{"formula": "AgCaO2", "sg": "C2/m", "xc": "vdW-DF3-opt1", "computed bandgap [eV]": 0.00}
{"formula": "ordered Cs0.5Na0.5Cl", "sg": "P4/nmm", "xc": "PBEsol0", "computed bandgap [eV]": 6.59}
{"formula": "BiNbO4", "sg": "Cmc21", "case": "+1.5% axial strain in the [010] direction", "xc": "HISS", "computed bandgap [eV]": 4.31, "experiment": "unstrained BiNbO4 (phase not stated): band gap 3.5 eV"}
{"formula": "BiCu3S4", "sg": "I-42m", "xc": "HSE", "computed bandgap [eV]": 0.00}
{"formula": "HfN2Ti2", "sg": "Immm", "case": "at 7.5 GPa", "xc": "HSE", "computed bandgap [eV]": 0.00}
{"formula": "BiGa2SbSe4Te2", "sg": "Cm", "case": "in the unit cell of In2BiSbSe4Te2", "xc": "GW (G₀W₀@r2SCAN)", "remark": "doubtful: the gap is so narrow that the bands may be crossed or inverted", "computed bandgap [eV]": 0.08}
{"formula": "Co2Si", "sg": "P-62m", "xc": "HISS", "computed bandgap [eV]": 0.00, "experiment": "Co2Si (Pnma): band gap 0 eV (metallic, no gap)"}
{"formula": "Al2GaInP2Sb2", "sg": "P2", "case": "ε_biax = -1.2% in the (001) plane", "xc": "GGA-PBEsol", "computed bandgap [eV]": 0.35}
{"formula": "GaLaN5Sc3", "sg": "R3m", "xc": "r²SCAN", "computed bandgap [eV]": 0.39}
{"formula": "C4Si3W", "sg": "Amm2", "case": "ε_biax = -4.5% in the (001) plane", "xc": "HSE12s", "computed bandgap [eV]": 0.00}
{"formula": "CO2", "sg": "C2", "case": "-1% biaxial strain in the (001) plane", "xc": "r2SCAN+D3(BJ)", "computed bandgap [eV]": 8.62}
{"formula": "ordered Mg0.5Cd0.5Se", "sg": "Pmn21", "xc": "GGA-PBEsol", "computed bandgap [eV]": 0.92}
{"formula": "AsLaO4", "sg": "I41/amd", "xc": "WC", "computed bandgap [eV]": 4.02}
{"formula": "Rb4Sb2Zn", "sg": "R-3m", "xc": "HSE", "computed bandgap [eV]": 1.33}
{"formula": "Cr2Ti", "sg": "Fd-3m", "case": "uniaxially strained by +1% along [111], zero transverse strain", "xc": "HSE", "computed bandgap [eV]": 0.00}
{"formula": "AlLiS2", "sg": "I-42d", "xc": "DD-PBE0", "computed bandgap [eV]": 5.29}